Computed values

Task: estimate the r²SCAN+D4 result for a (010) slab of triclinic (C16H17ONSe)(C16H17O2N) in P1.
Answer: surface energy per unit area 0.09 J m-2

Task: estimate the r²SCAN+rVV10 result for a (110) slab of orthorhombic Li2CdSiTe4 in Pmn21.
Answer: surface energy per unit area 0.29 J m-2

Task: estimate the DFT (r2SCAN) result for the (11-1) surface of CuV2O6 in P21/c (remark: perhaps lowered by a distortion).
Answer: surface energy per unit area 0.66 J m-2

Task: estimate the r²SCAN+U+rVV10 result for a (40-1) slab of monoclinic vanadium oxide V2O5 in C2/m.
Answer: surface energy per unit area 0.48 J m-2

Task: estimate the DFT (r2SCAN) result for the (110) surface of TiGe2O6 in C2/c.
Answer: surface energy per unit area 0.64 J m-2

Q: What does r²SCAN+rVV10 give for a (10-10) slab of wurtzite MgTe?
A: The surface energy per unit area is 0.43 J m-2.

Task: estimate the DFT (r2SCAN) result for the (001) surface of HfSnO4 in Pmma.
Answer: surface energy per unit area 1.32 J m-2

Task: estimate the r²SCAN+rVV10 result for a (210) slab of cubic thallium indium phosphide TlIn7P8 in F-43m.
Answer: surface energy per unit area 0.99 J m-2

Task: estimate the DFT (r2SCAN) result for a (0001) slab of rhombohedral titanium platinum gold carbide Ti12Pt2Au4C9 in R-3m.
Answer: surface energy per unit area 0.84 J m-2

Q: What does DFT (r2SCAN) give for the (100) surface of Hf7TaC8 in Fm-3m?
A: The surface energy per unit area is 1.82 J m-2.

Task: estimate the DFT (r2SCAN) result for a (010) slab of orthorhombic Cr2Mn2SiB4 in Immm.
Answer: surface energy per unit area 1.95 J m-2

Task: estimate the DFT (r2SCAN) result for the (110) surface of CsSr3Zn3Si20 in P42/mmc.
Answer: surface energy per unit area 0.89 J m-2

Q: What does DFT (r2SCAN) give for a (11-21) slab of hexagonal LaNi2Ru3 intermetallic in P6/mmm?
A: The surface energy per unit area is 1.94 J m-2.

Q: What does r²SCAN+rVV10 give for a (10-1) slab of monoclinic Sn2GeO6 in P21/c?
A: The surface energy per unit area is 1.65 J m-2.

Q: What does DFT (r2SCAN) give for the (102) surface of La15RuO16Se4S8 in Pmm2 (remark: may be polar)?
A: The surface energy per unit area is 0.75 J m-2.

Q: What does r²SCAN+rVV10 give for a (211) slab of cubic magnesium beryllium carbide MgBe31C16 in I-43m?
A: The surface energy per unit area is 2.67 J m-2.

Task: estimate the DFT (r2SCAN) result for a (111) slab of cubic nickel zinc germanide Ni4Zn3Ge in Im-3m (non-spin-polarized).
Answer: surface energy per unit area 1.70 J m-2

Q: What does DFT (r2SCAN) give for a (3-2-12) slab of rhombohedral Zn6Be21GeTe28 in R3?
A: The surface energy per unit area is 0.34 J m-2.

Q: What does DFT (r2SCAN) give for a (10-14) slab of rhombohedral YCu8 intermetallic in R-3m?
A: The surface energy per unit area is 1.54 J m-2.

Q: What does r²SCAN+rVV10 give for the (20-1) surface of Ba4Sb2Te in Cc?
A: The surface energy per unit area is 0.63 J m-2.

Q: What does DFT (r2SCAN) give for the (211) surface of Fe5Al8 in I-43m?
A: The surface energy per unit area is 1.72 J m-2.

Q: What does DFT (r2SCAN) give for a (0001) slab of rhombohedral KGd2H2S2 in R-3m?
A: The surface energy per unit area is 0.58 J m-2.

Task: estimate the DFT (r2SCAN) result for a (010) slab of orthorhombic magnesium platinum gold boride Mg3Pt3Au2B in Pmc21.
Answer: surface energy per unit area 0.90 J m-2

Task: estimate the r²SCAN+U+rVV10 result for a (001) slab of monoclinic Ca2Cu(PO4)2 in C2/m.
Answer: surface energy per unit area 0.57 J m-2